DFT results

r²SCAN predicts that MnFe9CoPt (I4/mmm) (I4/mmm order with 100% unlike pairs) has a density of states within about 0.4 eV of the Fermi level of 0.594 states/eV per atom, a spin polarisation near the Fermi level of -53.46 %, a largest spin moment on one atom of 3.266 μB and an energy relative to the P4mm order of 3.546 meV/atom.
HSE gives IrIn$_{2}$ (No. 70) a density of states within about 0.4 eV of the Fermi level of 0.398 states/eV per atom.
HSE predicts that CuAuLi$_{8}$ (No. 88) has a density of states within about 0.4 eV of the Fermi level of 0.321 states/eV per atom.
mTASK gives CoNiSi (No. 62) a density of states within about 0.4 eV of the Fermi level of 0.728 states/eV per atom.
GGA-PBEsol gives La$_{2}$Co$_{2}$PbGe$_{3}$Si$_{2}$ (No. 8) a density of states within about 0.4 eV of the Fermi level of 0.382 states/eV per atom and an energy relative to the C2 order of -1.447 meV/atom.
AM05 predicts that Ti3Nb2V2N7 (R3m) has a density of states within about 0.4 eV of the Fermi level of 0.579 states/eV per atom.
HSEsol predicts that Hf3Ti3Ru4Ir2 (P4/mmm) has a density of states within about 0.4 eV of the Fermi level of 0.450 states/eV per atom.
GGA-PBEsol predicts that Si$_{2}$CGe (No. 35) (uniaxial strain ∥ [001]: +3%, transverse dimensions constant) has a density of states within about 0.4 eV of the Fermi level of 0.082 states/eV per atom, an energy relative to the unstrained cell of 7.497 meV/atom and a uniaxial stress, positive in tension of 5.655 GPa.
LDA gives InPbSb (No. 8) a density of states within about 0.4 eV of the Fermi level of 0.487 states/eV per atom.
mBEEF predicts that D024 TiPt3 (P63/mmc) (+1.5% biaxial strain in the (10-10) plane, other dimensions held) has a density of states within about 0.4 eV of the Fermi level of 0.513 states/eV per atom.
LDA gives LiGaSe$_{2}$ (No. 129) (Pccm chemical order, 0% hetero-pairs) a density of states within about 0.4 eV of the Fermi level of 0.602 states/eV per atom.
HISS gives Zr10CrW (P-1) (+1.6% biaxial strain in the (001) plane) a density of states within about 0.4 eV of the Fermi level of 0.924 states/eV per atom.
rev-vdW-DF2 gives NbMo$_{3}$SSe$_{7}$ (No. 6) a density of states within about 0.4 eV of the Fermi level of 0.343 states/eV per atom.
LAK gives Zr$_{2}$Ti$_{3}$Ge$_{4}$ (No. 14) a density of states within about 0.4 eV of the Fermi level of 0.569 states/eV per atom.
HSE gives CrPd3As2 (Ibam) a density of states within about 0.4 eV of the Fermi level of 0.377 states/eV per atom, a spin polarisation near the Fermi level of -24.32 % and a largest spin moment on one atom of 3.147 μB.
GGA-PBEsol predicts that Fe$_{3}$Ir$_{2}$PdNi$_{6}$ (No. 25) ((001)-plane biaxial strain: -1.2%) has a density of states within about 0.4 eV of the Fermi level of 1.032 states/eV per atom, a spin polarisation near the Fermi level of -27.40 %, a largest spin moment on one atom of 2.953 μB, an energy relative to the unstrained cell of 3.406 meV/atom and a mean in-plane stress, positive in tension of -3.978 GPa.
GGA-PBEsol gives Al$_{4}$NP$_{2}$Sb (No. 1) a density of states within about 0.4 eV of the Fermi level of 0.152 states/eV per atom and an energy relative to the Pm order with 46% unlike pairs of -3.390 meV/atom.
rMS-RPBEl predicts that Sn$_{3}$Ge$_{2}$Si (No. 156) has a density of states within about 0.4 eV of the Fermi level of 0.133 states/eV per atom.
vdW-DF2 predicts that TiMo$_{3}$S$_{6}$Te$_{2}$ (No. 156) ((0001)-plane biaxial strain: +1.6%) has a density of states within about 0.4 eV of the Fermi level of 0.261 states/eV per atom.
rMS-RPBEl predicts that Sc$_{3}$RhCo$_{2}$ (No. 139) (I4/mmm chemical order, 67% hetero-pairs) (remark: doubtful: the cells may be in different spin or electronic states, so their differences needn't come from the stated change) has a density of states within about 0.4 eV of the Fermi level of 0.407 states/eV per atom.
r2SCAN+rVV10 predicts that V$_{2}$MoWS$_{8}$ (No. 25) (at the lattice parameters of Ta$_{2}$MoWS$_{8}$) has a density of states within about 0.4 eV of the Fermi level of 0.479 states/eV per atom.
HSE predicts that Ni$_{8}$SbP$_{2}$ (No. 12) has a density of states within about 0.4 eV of the Fermi level of 0.318 states/eV per atom.
vdW-DF-cx gives Fe$_{2}$Pt$_{3}$Pd$_{7}$ (No. 12) (+3.6% [010]/[100] shear strain) a density of states within about 0.4 eV of the Fermi level of 1.035 states/eV per atom, a spin polarisation near the Fermi level of -22.17 % and a largest spin moment on one atom of 3.213 μB.
GGA-PBEsol gives MnAu$_{5}$ (No. 59) ((100)-plane biaxial strain: -1.2%) a density of states within about 0.4 eV of the Fermi level of 0.386 states/eV per atom, a spin polarisation near the Fermi level of -29.98 %, a largest spin moment on one atom of 3.952 μB, an energy relative to the unstrained cell of 1.338 meV/atom and a mean in-plane stress, positive in tension of -0.789 GPa.